{"formula": "Mo2W4VTa", "sg": "P-4m2", "case": "neutral vacant tungsten site (Va_W) (site 3 of 3), supercell size: 32 atoms, reference: pure elements", "xc": "HSE", "remark": "doubtful: it includes the strain energy of another functional's geometry", "defect formation enthalpy ΔHf [eV]": 4.4}